First-principles data

chromium germanium tritelluride (CrGeTe3) [R-3, no. 148] by r2SCAN+rVV10 => elastic constant (C11) 99.4 GPa, elastic constant (C12) 23.8 GPa, elastic constant (C13) 12.4 GPa, elastic constant (C33) 28.9 GPa, elastic constant (C44) 9.5 GPa, elastic constant (C14) -0.1 GPa
YZnF5 [C2/c] by r2SCAN => elastic constant (C11) 210 GPa, elastic constant (C12) 49.7 GPa, elastic constant (C13) 72.5 GPa, elastic constant (C22) 141 GPa, elastic constant (C23) 76.0 GPa, elastic constant (C33) 138 GPa
Li4(OH)3Cl [P2_1/m, no. 11] by r2SCAN => elastic constant (C44) 8.3 GPa, elastic constant (C55) 9.3 GPa, elastic constant (C66) 16.7 GPa, elastic constant (C15) 6.9 GPa, elastic constant (C25) 2.6 GPa, elastic constant (C35) 7.0 GPa
MnTi5N6 [C2/m] by r2SCAN => elastic constant (C46) 8.4 GPa
SrPd4Sb12 [Im-3, no. 204] by r2SCAN+rVV10 => elastic constant (C11) 130 GPa, elastic constant (C12) 54.9 GPa, elastic constant (C44) 16.8 GPa
Mg2NbNi9 [P4/mmm] by r2SCAN => elastic constant (C11) 249 GPa, elastic constant (C12) 134 GPa, elastic constant (C13) 137 GPa, elastic constant (C33) 234 GPa, elastic constant (C44) 124 GPa, elastic constant (C66) 126 GPa
Dy3Ir3Ga8 [Immm, no. 71] by r2SCAN => elastic constant (C11) 201 GPa, elastic constant (C12) 72.7 GPa, elastic constant (C13) 74.0 GPa, elastic constant (C22) 166 GPa, elastic constant (C23) 77.9 GPa, elastic constant (C33) 192 GPa
ErPdSn [Pnma, no. 62] by r2SCAN => elastic constant (C44) 40.2 GPa, elastic constant (C55) 42.9 GPa, elastic constant (C66) 37.7 GPa
CaCuAg [P2_1/c, no. 14] by r2SCAN => elastic constant (C46) 2.5 GPa
TaNbNi6 [Pmm2] by r2SCAN => elastic constant (C11) 395 GPa, elastic constant (C12) 140 GPa, elastic constant (C13) 170 GPa, elastic constant (C22) 408 GPa, elastic constant (C23) 168 GPa, elastic constant (C33) 378 GPa
Hf2AlB6 [P6/mmm, no. 191] by r2SCAN => elastic constant (C11) 565 GPa, elastic constant (C12) 104 GPa, elastic constant (C13) 109 GPa, elastic constant (C33) 397 GPa, elastic constant (C44) 189 GPa
ScIn(BO3)2 [R-3, no. 148] by r2SCAN => elastic constant (C11) 345 GPa, elastic constant (C12) 138 GPa, elastic constant (C13) 116 GPa, elastic constant (C33) 206 GPa, elastic constant (C44) 78.3 GPa, elastic constant (C14) 26.4 GPa